Computed values

When tetragonal ordered ZnSe0.2S0.8 (I-4, no. 82) (temperature: 900, bands: hse06, carriers: electrons, doping: 19) is calculated with strained cells' levels (r2SCAN, without spin-orbit coupling), the CBM deformation potential E_def is 6.5 eV.

We ran strained cells' levels (r2SCAN, without spin-orbit coupling) on AgHg2AlS4 (I-4) and found that its CBM deformation potential E_def is 4.6 eV.

We ran strained cells' levels (r2SCAN, without spin-orbit coupling) on tetragonal ordered Mg0.5Cd0.5Se (P-4m2, no. 115) and found that its CBM deformation potential E_def is 3.3 eV.

We ran strained cells' levels (r2SCAN, without spin-orbit coupling) on cubic antiperovskite BiCa3N (temperature: 600, bands: hse06, carriers: electrons, doping: 19) and found that its CBM deformation potential E_def is 3.2 eV.

When Al2SbP (I-42d) is calculated with strained cells' levels (r2SCAN, without spin-orbit coupling), the CBM deformation potential E_def is 2.8 eV.

We ran strained cells' levels (r2SCAN, without spin-orbit coupling) on β-NaFeO2-type ZnGeN2 and found that its CBM deformation potential E_def is 6.9 eV.

We ran strained cells' levels (r2SCAN, without spin-orbit coupling) on zinc blende ZnS and found that its CBM deformation potential E_def is 6.8 eV.

When orthorhombic indium selenide In4Se3 (Pnnm, no. 58) (temperature: 600, bands: hse06, carriers: electrons, doping: 19) is calculated with strained cells' levels (r2SCAN, without spin-orbit coupling), the CBM deformation potential E_def is 2.5 eV.